## LaAsO₄ in I4₁/amd
PBE+D3(BJ) results
volume: 15.3 Å³/atom

## Bi₂Sb₂Se₃Te₃ in R3m
PBE+D3(BJ) results
volume: 29.8 Å³/atom

## TiSi₂O₆ in C2, (001) in-plane biaxial strain of -0.75%
r²SCAN+D3(BJ) results
volume: 13.6 Å³/atom

## MoTi₃Si₃Ge in Pm, (001) in-plane biaxial strain of -1%
PBEsol results
volume: 14.5 Å³/atom